| Formula | System | Method | Remark | Harmonic free energy of adsorption at 10 Pa (200 °C) [eV] | Harmonic free energy of adsorption at 10 Pa (300 °C) [eV] | Harmonic free energy of adsorption at 10 Pa (400 °C) [eV] |
|---|---|---|---|---|---|---|
| SiI4 adsorbed on Si-terminated NbSi2(10-12) | - | rev-vdW-DF2 | this method missed its lab check on binding energies; some starts fell apart, so it may be short-lived | 0.37 | 0.63 | 0.88 |
| Mo((CH3)3CN)2Cl2 adsorbed on Mo(110) | - | optB88-vdW//rev-vdW-DF2 | the same calculation in rev-vdW-DF2 missed its lab check on binding energies; some starts fell apart, so it may be short-lived | -4.00 | -3.67 | -3.35 |
| adsorbed O₂ on Rh(111) | - | RPBE//rev-vdW-DF2 | the same calculation in rev-vdW-DF2 missed its lab check on binding energies; some starts fell apart, so it may be short-lived | 0.30 | 0.54 | 0.79 |
| NHNH adsorbed on the nitrogen-terminated (101̄1) face of epsilon-phase TaN | - | rev-vdW-DF2 | this method missed its lab check on binding energies | -3.20 | -2.93 | -2.67 |
| SiH₃OH adsorbed on the Si-terminated (112) surface of tetragonal WSi₂ | - | optB88-vdW//rev-vdW-DF2 | the same calculation in rev-vdW-DF2 missed its lab check on binding energies | 0.61 | 0.85 | 1.09 |
| AlBr₃ adsorbed on the (110) facet of Al₃Ta with Al as the terminating layer | - | RPBE//rev-vdW-DF2 | the same calculation in rev-vdW-DF2 missed its lab check on binding energies | -0.17 | 0.09 | 0.35 |
| CoCp(CO)2 adsorbed on Al/Co-terminated CoAl(110) | - | rev-vdW-DF2 | this method missed its lab check on binding energies; the program warned about an electronic state | -1.46 | -1.17 | -0.88 |
| CH3CH(CH3)CH3 adsorbed on Al/Ni-terminated NiAl(110) | - | r2SCAN+rVV10//rev-vdW-DF2 | the same calculation in rev-vdW-DF2 missed its lab check on binding energies | 0.70 | 0.92 | 1.13 |
| CH3CHCH2 adsorbed on Al-terminated θ-CuAl2(001) | - | r2SCAN+rVV10//rev-vdW-DF2 | the same calculation in rev-vdW-DF2 missed its lab check on binding energies | -0.01 | 0.26 | 0.52 |
| CO on the Si-terminated (021) facet of TiSi₂ in the C49 structure (axis convention a < c < b) | - | rev-vdW-DF2 | this method missed its lab check on binding energies | 0.03 | 0.25 | 0.48 |
| Al(N(CH₃)₂)(C₂H₅)₂ on the Al/Sc-terminated Al₃Sc(111) surface | - | optB88-vdW//rev-vdW-DF2 | the same calculation in rev-vdW-DF2 missed its lab check on binding energies | -0.40 | -0.08 | 0.23 |
| ZrCl3 adsorbed on Si-terminated ZrSi2(021) (axes c < a < b) | - | optB88-vdW//rev-vdW-DF2 | the same calculation in rev-vdW-DF2 missed its lab check on binding energies | -1.99 | -1.71 | -1.43 |
| TiBr₄ adsorbed on the (110) facet of Al₃Ti with Al as the terminating layer | - | RPBE//rev-vdW-DF2 | the same calculation in rev-vdW-DF2 missed its lab check on binding energies; the program warned about an electronic state | 0.36 | 0.63 | 0.90 |
| cyclopentadiene adsorbed on Ru(101̄5) | - | optB88-vdW//rev-vdW-DF2 | the same calculation in rev-vdW-DF2 missed its lab check on binding energies | -1.43 | -1.16 | -0.89 |
| H₂/RhSi(011) (MnP-type, Si-terminated, axes b < a < c) | - | rev-vdW-DF2 | this method missed its lab check on binding energies | 0.66 | 0.79 | 0.93 |
| PH₃ adsorbate on IrSi(011) with Si termination, indexed with axes b < a < c | - | RPBE//rev-vdW-DF2 | the same calculation in rev-vdW-DF2 missed its lab check on binding energies | 0.60 | 0.85 | 1.09 |
| CH₃NCCH₂(ads) on the mixed Sc–Si termination of ScSi(010) (unit cell edges c < a < b) | - | optB88-vdW//rev-vdW-DF2 | the same calculation in rev-vdW-DF2 missed its lab check on binding energies | -1.41 | -1.13 | -0.84 |
| MoO₂ adsorbed on the Si-terminated (112) surface of tetragonal MoSi₂ | - | r2SCAN+rVV10//rev-vdW-DF2 | the same calculation in rev-vdW-DF2 missed its lab check on binding energies | -5.03 | -4.74 | -4.45 |
| SiHF₃ adsorbed on the (110) facet of Mo₅Si₃ with Si as the terminating layer | - | optB88-vdW//rev-vdW-DF2 | the same calculation in rev-vdW-DF2 missed its lab check on binding energies; some starts fell apart, so it may be short-lived | 0.79 | 1.00 | 1.21 |
| CH₃F adsorbed on the (101̄2) facet of TaSi₂ with Si as the terminating layer | - | rev-vdW-DF2 | this method missed its lab check on binding energies | 0.74 | 0.93 | 1.11 |
| Co(acac)2 adsorbed on Co/Si-terminated CoSi(100) | acac: acetylacetonate | rev-vdW-DF2 | this method missed its lab check on binding energies | -1.36 | -1.04 | -0.73 |
| SiH3OH adsorbed on Si-terminated Mo3Si(110) | - | r2SCAN+rVV10//rev-vdW-DF2 | the same calculation in rev-vdW-DF2 missed its lab check on binding energies | -0.40 | -0.13 | 0.13 |
| adsorbed NHNH on Ir(211) | - | r2SCAN+rVV10//rev-vdW-DF2 | the same calculation in rev-vdW-DF2 missed its lab check on binding energies | -1.99 | -1.73 | -1.48 |
| N(CH₃)₃ on Ni-terminated δ-Ni₂Si(100), indexed with b < a < c | - | optB88-vdW//rev-vdW-DF2 | the same calculation in rev-vdW-DF2 missed its lab check on binding energies | -0.28 | -0.03 | 0.22 |
| cyclo-CH₂CH₂CH₂CH₂CH₂CH₂ adsorbed on Ni(111) | - | optB88-vdW//rev-vdW-DF2 | the same calculation in rev-vdW-DF2 missed its lab check on binding energies | 0.36 | 0.58 | 0.80 |
| CH3CHCH2 adsorbed on Cu(111) | - | optB88-vdW//rev-vdW-DF2 | the same calculation in rev-vdW-DF2 missed its lab check on binding energies | 0.72 | 0.96 | 1.20 |
| PH₃ on the Al/Ir-terminated (110) surface of IrAl | - | RPBE//rev-vdW-DF2 | the same calculation in rev-vdW-DF2 missed its lab check on binding energies | -0.10 | 0.13 | 0.36 |
| Al(N(CH3)2)2F adsorbed on Al-terminated RuAl(100) | - | rev-vdW-DF2 | this method missed its lab check on binding energies | -1.80 | -1.47 | -1.15 |
| adsorbed CH₂CCH₂ on Co(0001) | - | r2SCAN+rVV10//rev-vdW-DF2 | the same calculation in rev-vdW-DF2 missed its lab check on binding energies; the program warned about an electronic state | -0.56 | -0.30 | -0.04 |
| cyclo[C(CHCH₃)CHCHCHCH]* on Ru/Si-terminated CsCl-type RuSi(110) | - | optB88-vdW//rev-vdW-DF2 | the same calculation in rev-vdW-DF2 missed its lab check on binding energies | -0.19 | 0.10 | 0.39 |
| Al(N(CH3)2)2(CH3) adsorbed on Al-terminated γ-TiAl(110) | - | r2SCAN+rVV10//rev-vdW-DF2 | the same calculation in rev-vdW-DF2 missed its lab check on binding energies; the slab's lower magnetic state isn't used | -1.21 | -0.87 | -0.54 |
| CH₂CCHCCH adsorbate on PtSi(011) with Si termination, indexed with axes b < a < c | - | optB88-vdW//rev-vdW-DF2 | the same calculation in rev-vdW-DF2 missed its lab check on binding energies | -1.84 | -1.55 | -1.26 |